| Crystal | System | Functional | Remark | Result |
|---|---|---|---|---|
| a free-standing (101) film of 8 cation layers cut from monoclinic (P21/c) Hf0.5Zr0.5O2 | Hf and Zr in alternate planes, bare | r²SCAN+rVV10 | not checked against measurements | average metal–oxygen bond distance for surface O bonded to 2 cations 1.99 Å; average Bader charge of surface O_2c -1.26 e; average metal–oxygen bond distance for surface O bonded to 3 cations 2.13 Å; average Bader charge of surface O_3c -1.32 e; average metal–oxygen bond distance for surface O bonded to 4 cations 2.19 Å; average Bader charge of surface O_4c -1.36 e |
| substrate-free HfO₂ film with a thickness of 5 cation layers, cut parallel to the (100) plane of the polar Pca21 crystal | polar c axis, bare surfaces | r²SCAN+rVV10 | not checked against measurements | average metal–oxygen bond distance for surface O bonded to 2 cations 2.01 Å; average Bader charge of surface O_2c -1.27 e; average metal–oxygen bond distance for surface O bonded to 3 cations 2.07 Å; average Bader charge of surface O_3c -1.30 e; average metal–oxygen bond distance for surface O bonded to 4 cations 2.22 Å; average Bader charge of surface O_4c -1.34 e |
| a free-standing (101) film of 8 cation layers cut from polar orthorhombic (Pca21) ZrO2 | polar axis c, at +1.5% biaxial strain, bare | r²SCAN+rVV10 | not checked against measurements; it may have no barrier to the lower form; only metastable | average M–O_2c bond length on the positive polar face 2.05 Å; average Bader charge of 2-fold coordinated O on the positive polar surface -1.27 e; average M–O_3c bond length on the positive polar face 2.15 Å; average Bader charge of 3-fold coordinated O on the positive polar surface -1.33 e |
| a free-standing (100) film of 6 cation layers cut from brookite (Pbca) TiO2 | indexed on a 9.2 × 5.4 × 5.1 Å cell, at -2% biaxial strain, bare | r²SCAN+rVV10 | not checked against measurements | average metal–oxygen bond distance for surface O bonded to 2 cations 1.83 Å; average Bader charge of surface O_2c -1.07 e; average metal–oxygen bond distance for surface O bonded to 3 cations 1.94 Å; average Bader charge of surface O_3c -1.16 e |
| free-standing GeO₂(110) thin film (rutile, P42/mnm, 4 cation layers) | before adsorption | r²SCAN+rVV10 | not checked against measurements | average metal–oxygen bond distance for surface O bonded to 2 cations 1.79 Å; average Bader charge of surface O_2c -1.21 e; average metal–oxygen bond distance for surface O bonded to 3 cations 1.91 Å; average Bader charge of surface O_3c -1.27 e |
| free-standing SnO₂(001) thin film (rutile, P42/mnm, 11 cation layers) | before adsorption | r²SCAN+rVV10 | not checked against measurements | average metal–oxygen bond distance for surface O bonded to 2 cations 2.04 Å; average Bader charge of surface O_2c -1.17 e |